MoTe3SeI (P-1) by rev-vdW-DF2 → ρ 5.94 g cm⁻³
monoclinic CdS2C2N2 (#14) by r2SCAN meta-GGA → ρ 2.72 g cm⁻³, formation energy with respect to competing phases 307 meV per atom, cohesive energy per atom 4.47 eV atom⁻¹
trigonal Cs2TeO3 (#150) by r2SCAN meta-GGA → ρ 4.58 g cm⁻³, formation energy with respect to competing phases -121 meV per atom, cohesive energy per atom 3.64 eV atom⁻¹
rhombohedral CoTc3Zr2 (#166) by r2SCAN meta-GGA → ρ 9.08 g cm⁻³, formation energy with respect to competing phases 5 meV per atom, cohesive energy per atom 6.14 eV atom⁻¹, total density of states (TDOS) at EF 0.83 per eV per atom